ωB97M-V/C-PCM//B3LYP-D4 run on Ta–O bond-breaking reaction of the Ta₂O₅ model cluster TaO(OH)₂-OTaO(OH)₂ with HO₂⁻ (O–O bond retained) in water, 3 extra explicit H2O, [etchant] = 1 M, incoming ligand coordinates to the metal first (remark: this method missed its lab check; in ωB97M-V/SMD it lies below a neighboring minimum, so is no barrier from that side; includes the metal's uptake of water; the metal may hold too few waters; forms with a further bridge, which can be much lower, were left out) finished: Gibbs energy of activation Δ‡G for TS1 measured from the isolated reactants (formation of the Ta-O bond, 25 °C) = -138.7 kJ mol⁻¹, Gibbs free energy of the second transition state (H transfer) relative to the separated reactants at 25 °C = -167.7 kJ mol⁻¹
r2SCAN-D4/SMD//B3LYP-D4 run on oxidation of the Si–Ge bond in the SiGe cluster model Si(GeH₃)₂(OH)-GeH₃ by H₂O₂ in aqueous solution, 1 M etchant, +3 explicit H2O, multi-step oxidation (remark: this method missed its lab check; in ωB97M-V/SMD it lies below a neighboring minimum, so is no barrier from that side) finished: Gibbs free energy difference ΔG at 25 °C of transition state 1 (Si-O formation accompanied by H transfer) with respect to the sum of the isolated reactants = 59.6 kJ mol⁻¹
LC-ωPBE-D3(BJ)/SMD//B3LYP-D4 run on NH₃-assisted hydrolysis of the Si–N bond in the silicon nitride cluster model Si(NH₂)₃-NHSiH₃ in aqueous solution, 3 additional explicit H₂O, etchant at 1 mol L⁻¹, associative reaction path (remark: this method missed its lab check; in ωB97M-V/SMD it lies below a neighboring minimum, so is no barrier from that side) finished: Gibbs free energy difference ΔG at 25 °C of transition state 1 (Si-O formation accompanied by H transfer) with respect to the sum of the isolated reactants = 64.4 kJ mol⁻¹
PBE0-D3(BJ)/SMD//B3LYP-D4 run on aqueous-phase Si–F cleavage through H₃PO₄ attack on a Si(SiH₃)₃–F cluster representing silicon after halogen etching, 3 additional explicit H₂O, etchant at 1 mol L⁻¹, associative reaction path (remark: this method missed its lab check; in ωB97M-V/SMD it lies below a neighboring minimum, so is no barrier from that side) finished: Gibbs free energy difference ΔG at 25 °C of transition state 1 (Si-O formation accompanied by H transfer) with respect to the sum of the isolated reactants = 45.1 kJ mol⁻¹
r2SCAN-D4/SMD//B3LYP-D4 run on neutral aqueous hydrolysis of SiF₃–OSi(OH)F₂ (a cluster mimicking SiO₂) at the Si–O bond, 3 additional explicit water molecules, pure water, associative mechanism (remark: this method missed its lab check; no saddle was found, so a constrained structure stands in for it; in ωB97M-V/SMD it lies below a neighboring minimum, so is no barrier from that side) finished: Gibbs energy of activation Δ‡G for TS1 measured from the isolated reactants (formation of the Si-O bond, 25 °C) = 4.4 kJ mol⁻¹
ωB97M-V/C-PCM//B3LYP-D4 run on aqueous oxidation of the Si-Si bond of SiF-Si at a corner of a ten-atom cage cut from silicon and capped with H, as on a (111) face (a cluster model of silicon) by H2O2, 1 M etchant, +3 explicit H2O, multi-step oxidation (remark: this method missed its lab check; in ωB97M-V/SMD it lies below a neighboring minimum, so is no barrier from that side) finished: Gibbs free energy difference ΔG at 25 °C of transition state 1 (Si-O formation accompanied by H transfer) with respect to the sum of the isolated reactants = 74.4 kJ mol⁻¹
PBE0-D3(BJ)/SMD//B3LYP-D4 run on neutral aqueous hydrolysis of GeCl₃–OGeH₃ (a cluster mimicking GeO₂) at the Ge–O bond, 3 additional explicit water molecules, pure water, associative mechanism (remark: this method missed its lab check; the vibrations don't confirm a saddle) finished: Gibbs energy of activation Δ‡G for TS1 measured from the isolated reactants (formation of the Ge-O bond, 25 °C) = 38.9 kJ mol⁻¹, ΔG(TS4) vs. separated reactants (Ge–O cleavage, 25 °C) = 42.0 kJ mol⁻¹
PBE0-D3(BJ)/SMD//B3LYP-D4 run on the aqueous cleavage of the Si-Si bond of SiH3-SiH3 (a cluster model of silicon) by water (helped by F⁻), 3 further explicit waters, etchant at 1 mol/L, direct path with no adduct (remark: this method missed its lab check; no saddle was found, so a constrained structure stands in for it) finished: ΔG(TS1) vs. separated reactants (Si-O forms, Si-Si breaks, H transfer, 25 °C) = 109.9 kJ mol⁻¹
PBE0-D3(BJ)/SMD//B3LYP-D4 run on hydrolysis of the Si–F bond in SiH(SiH₃)₂–F (a cluster model of halogen-etched silicon) in aqueous solution, 3 additional explicit water molecules, pure water, associative mechanism (remark: this method missed its lab check; in ωB97M-V/SMD it lies below a neighboring minimum, so is no barrier from that side) finished: ΔG(separated reactants → TS1) for Si-O formation with 2 H transfers at 25 °C = 59.1 kJ mol⁻¹, ΔG‡ of TS2 (Si–F scission with 2 H transfers, 25 °C) measured from the separated reactants = 64.2 kJ mol⁻¹
ωB97M-V/SMD//B3LYP-D4 run on the aqueous cleavage of the P-O bond of PO(OH)2-OPO(OH)2 (a cluster model of phosphosilicate glass) by acid hydrolysis with H3O⁺, 3 further explicit waters, etchant at 1 mol/L, associative path (remark: this method missed its lab check; in ωB97M-V/SMD it lies below a neighboring minimum, so is no barrier from that side; probably too high, as the hydronium must stay beside the bond) finished: Gibbs free energy difference ΔG at 25 °C of transition state 1 (P-O formation accompanied by H transfer) with respect to the sum of the isolated reactants = 72.8 kJ mol⁻¹
ωB97M-V/SMD//B3LYP-D4 run on Si–N bond cleavage by HF together with H₃O⁺ in the silicon nitride cluster model Si(NH₂)F₂-NH₂ in aqueous solution, associative mechanism, 3 additional explicit waters, preformed etchant complex at 1 mol/L (remark: this method missed its lab check; in ωB97M-V/SMD it lies below a neighboring minimum, so is no barrier from that side) finished: Gibbs free energy difference ΔG at 25 °C of transition state 1 (Si-F formation accompanied by H transfer) with respect to the sum of the isolated reactants = 9.8 kJ mol⁻¹, Gibbs free energy of the second transition state (H transfer) relative to the separated reactants at 25 °C = -61.1 kJ mol⁻¹, Gibbs free energy of the fourth transition state (H transfer) relative to the separated reactants at 25 °C = -127.0 kJ mol⁻¹
PBE0-D3(BJ)/SMD//B3LYP-D4 run on aqueous cleavage of the As-O bond of As(OH)2-OAs(OH)2 (a cluster model of the native oxide of a III-V compound of As) by acid hydrolysis with H3O⁺, 3 additional explicit H₂O, etchant at 1 mol L⁻¹, associative reaction path (remark: this method missed its lab check; in ωB97M-V/SMD it lies below a neighboring minimum, so is no barrier from that side; probably too high, as the hydronium must stay beside the bond) finished: Gibbs energy of activation Δ‡G for TS1 measured from the isolated reactants (formation of the As-O bond, 25 °C) = 59.0 kJ mol⁻¹, G(TS2) − G(separated reactants) for As–O bond breaking with H transfer at 25 °C = 51.4 kJ mol⁻¹